First-principles data

r2SCAN-D4//ωB97X-D3(BJ) predicts that gas-phase negative ion formation via e⁻ + MoF<sub>3</sub>(NH<sub>2</sub>) → MoF<sub>2</sub>(NH<sub>2</sub>)⁻ + F (remark: not checked against measurements; a ground state's spin is unsure) has a thermodynamic threshold (T = 0 K) of 4.10 eV.

CCSD(T)//ωB97X-D3(BJ) gives gas-phase negative ion formation via e⁻ + ZrClI → ZrCl⁻ + I (remark: not checked against measurements) a thermodynamic threshold (T = 0 K) of 2.67 eV.

ωB97M-V//ωB97X-D3(BJ) gives the gas-phase dissociative electron attachment e⁻ + AlHMe → AlH + CH3⁻ (remark: not checked against measurements) a thermodynamic threshold (T = 0 K) of 1.79 eV.

B2GP-PLYP-D3(BJ)//ωB97X-D3(BJ) gives gas-phase negative ion formation via e⁻ + BiCl<sub>3</sub> → BiCl<sub>2</sub>⁻ + Cl (remark: not checked against measurements) a thermodynamic threshold (T = 0 K) of 0.66 eV.

ωB97M-V//ωB97X-D3(BJ) gives the gas-phase dissociative electron attachment e⁻ + B(O)Me → BO + CH3⁻ (remark: not checked against measurements) a thermodynamic threshold (T = 0 K) of 4.97 eV.

CCSD(T)//ωB97X-D3(BJ) predicts that the gas-phase ion-pair formation e⁻ + SnFI2 → SnFI⁺ + I⁻ + e⁻ (remark: not checked against measurements) has a thermodynamic threshold (T = 0 K) of 7.00 eV.

PBE0-D3(BJ)//ωB97X-D3(BJ) gives the gas-phase dissociative ionization e⁻ + AlCl3(NMe3) → AlCl2(NMe3) + Cl⁺ + 2 e⁻ (remark: not checked against measurements) a thermodynamic threshold (T = 0 K) of 18.24 eV.

B2GP-PLYP-D3(BJ)//ωB97X-D3(BJ) predicts that the gas-phase ion-pair formation e⁻ + YF → Y⁺ + F⁻ + e⁻ (remark: not checked against measurements; a ground state's spin is unsure) has a thermodynamic threshold (T = 0 K) of 9.69 eV.

PBE0-D3(BJ)//ωB97X-D3(BJ) gives the gas-phase ion-pair formation e⁻ + CHCl=CHCl → CHClCCl⁺ + H⁻ + e⁻ (parent molecule: (Z)-1,2-dichloroethylene) (remark: not checked against measurements) a thermodynamic threshold (T = 0 K) of 12.61 eV.

r2SCAN-D4//ωB97X-D3(BJ) gives the electron-induced heterolysis P(NH<sub>2</sub>)<sub>2</sub> → P(NH<sub>2</sub>)⁺ + NH<sub>2</sub>⁻ in the gas phase (remark: not checked against measurements) a thermodynamic threshold (T = 0 K) of 10.22 eV.

PBE0-D3(BJ)//ωB97X-D3(BJ) predicts that gas-phase negative ion formation via e⁻ + CFBr<sub>2</sub>I → CFBrI⁻ + Br (remark: not checked against measurements) has a thermodynamic threshold (T = 0 K) of 0.13 eV.

ωB97M-V//ωB97X-D3(BJ) predicts that the reaction HfCl<sub>4</sub>(OH<sub>2</sub>)(g) + e⁻ → HfCl<sub>4</sub>⁻(g) + H<sub>2</sub>O⁺(g) + e⁻ (remark: not checked against measurements) has a thermodynamic threshold (T = 0 K) of 11.95 eV.

PBE0-D3(BJ)//ωB97X-D3(BJ) gives the gas-phase dissociative ionization e⁻ + SnMe2(vinyl) → SnMe2⁺ + C2H3 + 2 e⁻ (remark: not checked against measurements) a thermodynamic threshold (T = 0 K) of 9.60 eV.

r2SCAN-D4//ωB97X-D3(BJ) predicts that the gas-phase dissociative ionization e⁻ + Hmmp → mmp + H⁺ + 2 e⁻ (parent molecule: 1-methoxy-2-methyl-2-propanol, mmp: 1-methoxy-2-methyl-2-propoxyl radical) has a thermodynamic threshold (T = 0 K) of 17.82 eV.

ωB97M-V//ωB97X-D3(BJ) gives the gas-phase dissociative electron attachment e⁻ + ZnEt(OH) → ZnEt + OH⁻ (remark: not checked against measurements) a thermodynamic threshold (T = 0 K) of 2.61 eV.

PBE0-D3(BJ)//ωB97X-D3(BJ) gives Br⁻ production by DEA to gas-phase AuBr<sub>3</sub> with AuBr<sub>2</sub> as the neutral fragment (remark: not checked against measurements) a thermodynamic threshold (T = 0 K) of -2.37 eV.

B2GP-PLYP-D3(BJ)//ωB97X-D3(BJ) gives the gas-phase ion-pair formation e⁻ + SiMe2(OEt)2 → SiMe(OEt)2⁺ + CH3⁻ + e⁻ (remark: not checked against measurements) a thermodynamic threshold (T = 0 K) of 9.70 eV.

B2GP-PLYP-D3(BJ)//ωB97X-D3(BJ) predicts that the gas-phase dissociative ionization e⁻ + CHFBr2 → CHFBr + Br⁺ + 2 e⁻ (remark: this method's mean absolute error is over its lab check's limit) has a thermodynamic threshold (T = 0 K) of 14.36 eV.

r2SCAN-D4//ωB97X-D3(BJ) gives the gas-phase ion-pair formation e⁻ + HfEt → Hf⁺ + C2H5⁻ + e⁻ (remark: not checked against measurements; an atom's spin-orbit lowering may be too small) a thermodynamic threshold (T = 0 K) of 9.60 eV.

r2SCAN-D4//ωB97X-D3(BJ) gives the gas-phase ion-pair formation e⁻ + CF3CH2I → CH2ICF2⁺ + F⁻ + e⁻ (parent molecule: 1,1,1-trifluoro-2-iodoethane) (remark: not checked against measurements) a thermodynamic threshold (T = 0 K) of 9.51 eV.

ωB97M-V//ωB97X-D3(BJ) gives Br-atom loss on electron ionization of gaseous BHBr (products: BH⁺ + Br + 2 e⁻) (remark: not checked against measurements) a thermodynamic threshold (T = 0 K) of 13.26 eV.

r2SCAN-D4//ωB97X-D3(BJ) gives the gas-phase reaction e + SeO → Se⁺ + O + 2e (remark: not checked against measurements) a thermodynamic threshold (T = 0 K) of 14.44 eV.

r2SCAN-D4//ωB97X-D3(BJ) predicts that F⁻ production by DEA to gas-phase CrOF<sub>2</sub> with CrOF as the neutral fragment (remark: not checked against measurements) has a thermodynamic threshold (T = 0 K) of 1.85 eV.

B2GP-PLYP-D3(BJ)//ωB97X-D3(BJ) gives the gas-phase dissociative electron attachment e⁻ + Si(iPr)Cl2 → SiCl2⁻ + iPr (remark: not checked against measurements) a thermodynamic threshold (T = 0 K) of 0.62 eV.

PBE0-D3(BJ)//ωB97X-D3(BJ) predicts that gas-phase negative ion formation via e⁻ + YCl<sub>2</sub>(NCO) → YCl(NCO)⁻ + Cl (remark: not checked against measurements) has a thermodynamic threshold (T = 0 K) of 3.82 eV.

ωB97M-V//ωB97X-D3(BJ) predicts that the gas-phase dissociative electron attachment e⁻ + SiMeCl2 → SiMeCl + Cl⁻ (remark: not checked against measurements) has a thermodynamic threshold (T = 0 K) of -0.34 eV.

ωB97M-V//ωB97X-D3(BJ) predicts that F⁻ production by DEA to gas-phase SnFCl with SnCl as the neutral fragment (remark: not checked against measurements) has a thermodynamic threshold (T = 0 K) of 1.74 eV.

B2GP-PLYP-D3(BJ)//ωB97X-D3(BJ) predicts that dissociative ionization of gaseous IrI(CO) by electron impact to give IrI + CO⁺ + 2 e⁻ (remark: not checked against measurements; a ground state's spin is unsure) has a thermodynamic threshold (T = 0 K) of 16.56 eV.

ωB97M-V//ωB97X-D3(BJ) predicts that the gas-phase dissociative ionization e⁻ + Zn(CH2SiMe3)Cl → ZnCl + CH2SiMe3⁺ (rearranged) + 2 e⁻ (remark: not checked against measurements) has a thermodynamic threshold (T = 0 K) of 9.60 eV.

PBE0-D3(BJ)//ωB97X-D3(BJ) gives the gas-phase dissociative ionization e⁻ + TeF3 → TeF2⁺ + F + 2 e⁻ (remark: not checked against measurements) a thermodynamic threshold (T = 0 K) of 12.45 eV.

B2GP-PLYP-D3(BJ)//ωB97X-D3(BJ) predicts that F⁻ production by DEA to gas-phase CH<sub>2</sub>FCF<sub>3</sub> with CH<sub>2</sub>FCF<sub>2</sub> as the neutral fragment (parent molecule: 1,1,1,2-tetrafluoroethane) (remark: not checked against measurements) has a thermodynamic threshold (T = 0 K) of 1.91 eV.

ωB97M-V//ωB97X-D3(BJ) gives the gas-phase dissociative electron attachment e⁻ + Sb(OH)2 → Sb(OH) + OH⁻ (remark: not checked against measurements) a thermodynamic threshold (T = 0 K) of 1.69 eV.